{"compound": "H-covered 4H-SiC(0001)", "system": "neutral Al atom on Si's site, in-plane supercell area 0.98 nm²", "method": "RPBE//r2SCAN+rVV10", "remark": "r2SCAN+rVV10 missed its lab check", "segregation energy from the fifth atomic layer to the top atomic layer (negative if favourable) [eV]": 0.38, "segregation energy from the fifth atomic layer to the third atomic layer (negative if favourable) [eV]": 0.01, "segregation energy from the fifth atomic layer to the top atomic layer, with that site's H gone to the gas as ½ H2 (negative if favourable) [eV]": -0.58}